DFT results

We ran r²SCAN on the Ti-Fe-Zn compound Ti₄FeZn₃ (space group P4/mmm) and found that its stiffness coefficient c11 is 186 GPa, its stiffness coefficient c12 is 85.3 GPa, its stiffness coefficient c13 is 105 GPa, its stiffness coefficient c33 is 139 GPa, its stiffness coefficient c44 is 94.4 GPa and its stiffness coefficient c66 is 84.1 GPa.
We ran r²SCAN on the V-Co-Ni compound V₂CoNi (space group P4/mmm) and found that its stiffness coefficient c11 is 257 GPa, its stiffness coefficient c12 is 203 GPa, its stiffness coefficient c13 is 160 GPa, its stiffness coefficient c33 is 362 GPa, its stiffness coefficient c44 is 135 GPa and its stiffness coefficient c66 is 121 GPa.
We ran r²SCAN on the Zr-Ti-Pt compound Zr₂TiPt₉ (space group P4/mmm) and found that its stiffness coefficient c11 is 367 GPa, its stiffness coefficient c12 is 187 GPa, its stiffness coefficient c13 is 187 GPa, its stiffness coefficient c33 is 366 GPa, its stiffness coefficient c44 is 134 GPa and its stiffness coefficient c66 is 135 GPa.
We ran r²SCAN+rVV10 on the Ca-Ir compound Ca₃Ir (space group Cmcm) and found that its stiffness coefficient c44 is 16.5 GPa, its stiffness coefficient c55 is 31.3 GPa and its stiffness coefficient c66 is 24.9 GPa.
We ran r²SCAN on the Zr-Cd compound ZrCd (space group P4/nmm) and found that its stiffness coefficient c11 is 131 GPa, its stiffness coefficient c12 is 50.8 GPa, its stiffness coefficient c13 is 76.1 GPa, its stiffness coefficient c33 is 113 GPa, its stiffness coefficient c44 is 51.6 GPa and its stiffness coefficient c66 is 24.1 GPa.
When Cu₂HgSiTe₂Se₂ (space group C2) is calculated with r²SCAN+rVV10, the stiffness coefficient c11 is 94.9 GPa, the stiffness coefficient c12 is 52.3 GPa, the stiffness coefficient c13 is 40.8 GPa, the stiffness coefficient c22 is 84.5 GPa, the stiffness coefficient c23 is 52.7 GPa and the stiffness coefficient c33 is 91.8 GPa.
When Cr₂CAs (space group R3̄m) is calculated with r²SCAN, the stiffness coefficient c11 is 280 GPa, the stiffness coefficient c12 is 127 GPa, the stiffness coefficient c13 is 107 GPa, the stiffness coefficient c33 is 267 GPa, the stiffness coefficient c44 is 113 GPa and the stiffness coefficient c14 is 15.0 GPa.
We ran r²SCAN+rVV10 on SrLa5Sb6 (space group C2/m) and found that its stiffness coefficient c11 is 84.7 GPa, its stiffness coefficient c12 is 30.1 GPa, its stiffness coefficient c13 is 43.0 GPa, its stiffness coefficient c22 is 84.7 GPa, its stiffness coefficient c23 is 43.0 GPa and its stiffness coefficient c33 is 71.6 GPa.